Computed values

| formula | symmetry | case | theory | remark | result |
|---|---|---|---|---|---|
| tetragonal ordered LiSn0.5Ge0.5S2 | I-42m | - | OFR2 | - | formation energy from the elements -0.82 eV atom⁻¹ |
| tetragonal AlB2N2P | I-4m2 | - | vdW-DF2 | - | elastic stiffness coefficient c13 104.8 GPa; elastic stiffness coefficient c33 378.2 GPa; elastic stiffness coefficient c44 83.65 GPa; ν_VRH 0.239; empirical Vickers hardness estimate 18.02 GPa; speed of sound (longitudinal, polycrystalline) 10.71 km s⁻¹ |
| tetragonal B2AsN | P-4m2 | at a pressure of 2 GPa | r²SCAN | without LO-TO splitting | highest-frequency Γ mode without LO–TO splitting 867 cm⁻¹ |
| hexagonal lutetium copper silicide LuCuSi | P63mc | +1% (0001) biaxial strain | PET-OMat-S (machine-learned potential) | - | wavenumber of the lowest-lying optical phonon at the Brillouin zone centre (negative if imaginary) 99.70 cm⁻¹ |
| rhombohedral barium ruthenium arsenide BaRuAs2 | R-3m | - | N12 | - | computed electronic band gap 0.00 eV |
| tetragonal Ti-Re-Pd compound Ti3RePd2 | P4/mmm | - | r²SCAN | - | DOS within ~0.2 eV of E_F 0.917 states/eV per atom |
| cubic barium titanium lead oxide Ba2TiPbO6 | Fm-3m | - | HSE06 | doubtful | hole effective mass (harmonic mean over directions) 1.192 m_0 |
| cubic lanthanum tungsten fluoride LaWF6 | Fm-3m | cell parameters taken from ScWF6 | HSE06 | doubtful: the result may have an error that comes from the set-up or the analysis | wavenumber of the lowest-lying optical phonon at the Brillouin zone centre (negative if imaginary) -1616 cm⁻¹ |
| CoNi2Ga | P4/mmm | -3% uniaxial strain along [001], other dimensions held | r²SCAN | - | total magnetic moment per atom 0.54 μB per atom |
| IrPt3 | Cmmm | - | LDA | - | V/N 14.5 Å³/atom |
| tetragonal rhenium silicide Re3Si4 | I4/mmm | at a pressure of 4 GPa | HISS+SOC | - | V/N 12.6 Å³/atom |
| rhombohedral La-Mg-Ga compound La4Mg3Ga | R-3m | - | HSE06 | without LO-TO splitting | highest-frequency Γ mode without LO–TO splitting 204 cm⁻¹ |
| tetragonal ordered TaMoGe0.5Si0.5 | P4mm | - | HSE06 | - | DOS within ~0.2 eV of E_F 0.593 states/eV per atom |
| Sb2S3 | Pmn21 | - | rVV10 | without LO-TO splitting | highest-frequency Γ mode without LO–TO splitting 296 cm⁻¹ |
| In4NP2As | Pm | - | r²SCAN | - | V/N 23.4 Å³/atom |
| orthorhombic ordered Cs2AgP0.5As0.5 | Amm2 | - | r²SCAN | - | lattice constant a 6.424 Å; b 11.10 Å; unit-cell parameter c 8.087 Å; volumetric mass density 4.915 g/cm3; mean NN distance 3.101 Å; mean Ag–neighbor distance (2 nearest neighbors) 2.494 Å |